monoclinic HfO2 (space group P21/c), boron incorporated on the hafnium sublattice, orientationally averaged, 1×10²⁰ cm⁻³ defects in the -1 charge state, B displaced on relaxation into an interstitial–vacancy-like pair, without phonon–carrier scattering; HSE06 (partly with r²SCAN force constants) + T-matrix and Boltzmann transport (remark: the same calculation in r2SCAN missed its lab check on dopants that give free carriers; the defect's scattering is probably a little low; the host's anharmonic force constants fit less well than usual); lattice thermal conductivity κL at room temperature for a boundary mean free path of 20 nm 4.42 W m⁻¹ K⁻¹; lattice thermal conductivity κL at room temperature for a boundary mean free path of 100 nm 6.39 W m⁻¹ K⁻¹; lattice thermal conductivity κL at room temperature for a boundary mean free path of 1000 nm 8.69 W m⁻¹ K⁻¹
Lu-doped wurtzite GaN with Lu on 8.33% of cation sites, single-domain (0001) epitaxial film, -2% biaxial strain, alloy modeled by one Ga44Lu4N48 SQS; DFT (r2SCAN) (remark: the same calculation in r2SCAN+rVV10 missed its lab check); d33,eff of a clamped film along the film normal 1.60 pm/V
amorphous indium-zinc oxide (1:5 In:Zn), Zn atom (bonded to 4 O; to 5 O without the defect; 2.05 Å from the defect) at an O vacancy (charge +2; the missing O was bonded to 4 Zn; nearest metals Zn at 2.1 Å, Zn at 2.5 Å, Zn at 2.6 Å, Zn at 2.7 Å and Zn at 3.7 Å); DFT (r2SCAN) (remark: such values missed their lab check; a learned potential made the glass; includes a lasting rearrangement of the glass); ⁶⁷Zn quadrupole coupling constant (C_Q) 15.3 MHz; quadrupolar asymmetry 0.81
a-InGaZnO (In:Ga:Zn = 3:1:1), In atom (neighbours O at 2.09, 2.13, 2.17, 2.18, 2.21 and 2.55 Å; nearest metal In at 3.13 Å; 5.32 Å from the defect) at an O vacancy (charge +1; the missing O was bonded to 4 In; nearest metals In at 2.1 Å, In at 2.2 Å, In at 2.5 Å, In at 2.6 Å and In at 3.6 Å); LAK on r²SCAN geometries (remark: a learned potential made the glass; the structure isn't a minimum in HSE06; this form is never the stable one in HSE06); site-projected s spin magnetisation (PAW sphere) 0.002 electrons; p-projected spin density integrated over the atomic PAW sphere 0.001 electrons; l = 2 spin population in the atom's PAW augmentation sphere 0.000 electrons
a-InGaZnO4 at a low density of 5.24 g/cm³, Zn atom (bonded to 4 O; 3.07 Å from the defect) at an O vacancy (charge +2; the missing O was bonded to 1 In, 1 Ga and 1 Zn; nearest metals In at 1.8 Å, Zn at 2.1 Å, Ga at 2.5 Å, Zn at 2.8 Å and Zn at 3.1 Å); HSE06 on r²SCAN geometries (remark: such values missed their lab check; a learned potential made the glass; includes a lasting rearrangement of the glass; the sign means little, as η is near 1); ⁶⁷Zn quadrupole coupling constant (C_Q) 26.1 MHz
free pair of neutral antimony and tungsten atoms, lowest-energy spin-unrestricted solution found; scalar-relativistic r²SCAN (remark: spin-contaminated, so the true ground state's may differ); excess of α over β electrons at an interatomic distance of 0.4 Å 1; excess of α over β electrons at an interatomic distance of 0.45 Å 1; excess of α over β electrons at an interatomic distance of 2.2 Å 3; excess of α over β electrons at an interatomic distance of 2.4 Å 3
gas-phase reaction Nb(NEtMe)5 + NH3 → Nb(NH2)(NEtMe)4 + HNEtMe; r²SCAN-D4//PBE0-D3(BJ) (remark: not checked against measurements); reaction enthalpy ΔHr at T = 298 K -2.4 kJ/mol
rutile TiO2 codoped with 1 Lu_Ti and 1 Ta_Ti per 8 f.u., stress-free Cm structure, most stable atomic arrangement found; DD-PBE0 on r²SCAN+rVV10 geometries (remark: not checked against measurements; 4f levels left out); calculated bandgap energy 3.38 eV